First-principles data

Calculations on Zr incorporated on the Ti sublattice in C2NbTi (R-3m) (1 in 7) with GGA-PBE yield a mean density of states in a window of roughly ±0.4 eV centred on EF of 0.317 states/eV per atom. With r2SCAN+SOC, we obtain for a neutral Ba antisite on the Sr site (next to 4 Ba and 4 Sr) in BaSr3 (Fm-3m) (32-atom cell) a mean density of states in a window of roughly ±0.4 eV centred on EF of 1.403 states/eV per atom. With LAK, we obtain for a neutral Hf antisite on the Ti site (site 1 of 2) in HfN4Ti3 (Cmmm) (32-atom cell) a mean density of states in a window of roughly ±0.4 eV centred on EF of 0.377 states/eV per atom. With AM05, we obtain for Co incorporated on the Ni sublattice in NiSi2Ti (Pmmm) (1 in 8) a mean density of states in a window of roughly ±0.4 eV centred on EF of 0.528 states/eV per atom. With GGA-PBEsol, we obtain for Al2CS (R-3m) a mean density of states in a window of roughly ±0.4 eV centred on EF of 0.052 states/eV per atom. With TPSS, we obtain for Se4TaW (P-6m2) a mean density of states in a window of roughly ±0.4 eV centred on EF of 0.366 states/eV per atom. Calculations on a neutral vacancy on the O sublattice (5-fold site) in lanthanum cuprate (La2CuO4) (Cmce) (28-atom cell) with r²SCAN yield a mean density of states in a window of roughly ±0.4 eV centred on EF of 0.103 states/eV per atom. Calculations on AgCo (P-6m2) with optB86b-vdW yield a mean density of states in a window of roughly ±0.4 eV centred on EF of 1.108 states/eV per atom, a spin polarisation near the Fermi level of -73.71 % and a largest local magnetic moment (spin contribution) of 1.696 Bohr magnetons. With GGA-PBE, we obtain for Fe incorporated on the Ni sublattice (site 1 of 2) in CoNi3Si8 (Pmmm) (1 in 6) (remark: doubtful) a mean density of states in a window of roughly ±0.4 eV centred on EF of 0.216 states/eV per atom. With LDA, we obtain for TiMo7 (Cmmm) a mean density of states in a window of roughly ±0.4 eV centred on EF of 0.556 states/eV per atom. Calculations on the (010) face of orthorhombic palladium monogermanide (7.2 Å film) with revPBE yield a mean density of states in a window of roughly ±0.4 eV centred on EF of 0.417 states/eV per atom. Calculations on Ge incorporated on the Al sublattice (4-fold site) in Al7Pt3 (Im-3m) (7.14% Ge) with LDA (remark: doubtful) yield a mean density of states in a window of roughly ±0.4 eV centred on EF of 0.234 states/eV per atom. With GGA-PBE, we obtain for Co3GaNbTa (P-6m2) a mean density of states in a window of roughly ±0.4 eV centred on EF of 1.293 states/eV per atom. With GGA-PBEsol, we obtain for Ge3SiZr2 (Cm) a mean density of states in a window of roughly ±0.4 eV centred on EF of 0.269 states/eV per atom and an energy relative to the composition-weighted average of ZrGe2 and ZrSi2 in their Cmcm forms of 10.84 meV atom⁻¹. With r2SCAN+SOC, we obtain for a two-dimensional (2D) nanosheet of Mo3Se8Ta a mean density of states in a window of roughly ±0.4 eV centred on EF of 0.306 states/eV per atom. Calculations on Sc incorporated on the Ti sublattice (next to 5 Ge, 5 Si and 4 Ti) in GeSiTi (P2) (25% Sc) with GGA-PBE yield a mean density of states in a window of roughly ±0.4 eV centred on EF of 0.448 states/eV per atom.